Computed values

Q: What does rev-vdW-DF2 give for scission of surface-bound Ti(HBr)(NH<sub>2</sub>) into surface-bound Ti(NH<sub>2</sub>) and HBr on the N/Ti termination of TiN(100) (remark: freeing the products takes more than this barrier; a reactant or product has no intact minimum)?
A: The breaking Ti-Br bond distance at the TS is 3.61 Å, the magnitude of the TS imaginary frequency with the slab atoms held fixed is 34 cm^-1, the net atomic Bader charges summed over the adsorbate in the transition state is 0.15 e and the zero-point energy correction to the forward activation energy is 0.05 eV.